With DFT (r2SCAN), we obtain for Cu$_{2}$MnZrTe$_{4}$ (space group No. 42) a magnetic moment per atom of 0.00 μ_B/atom. With B3LYP, we obtain for defect chalcopyrite MnGa$_{2}$Se$_{4}$ (biaxially strained by -2.4% in the (001) plane) a magnetic moment per atom of 0.71 μ_B/atom. Calculations on PbIrF6 (space group R-3) with SevenNet-l3i5 (machine-learned potential) yield a ΔH$_{f}$ of -1.90 eV per atom. Calculations on MgS$_{2}$ (space group No. 205) with DFT (r2SCAN) yield a direction-averaged optical dielectric constant of 5.139, a zero-frequency electronic refractive index (directional average) of 2.267 and a birefringence (n$_{e}$ − n$_{o}$) of 0.000.